At the r²SCAN molecular dynamics level, the recoil ejection of Mo from the surface of initially bare Mo(100), then modified (added N: 1.3 per nm²) (kick along the outward normal to the Mo atom, which has 9 Mo-Mo and 1 Mo-N bonds to the surface and lies 0.60 Å below the highest atom, 0.79 nm² cell at 0 K, one trajectory after a recoil of 6.792 eV) shows a maximum attractive force on the departing Mo atom of 2.54 eV/Å, a Mo height change z − z_0 at the peak restoring force of 0.46 Å, an off-normal flight angle at the point of Mo escape of 28 deg, a lateral kinetic energy of the Mo atom as it clears the surface of 0.09 eV, a kinetic energy E_k of the slab as the molybdenum atom comes free of the surface of 0.23 eV and a maximum slab-atom displacement d_max as the Mo clears the surface of 0.21 Å.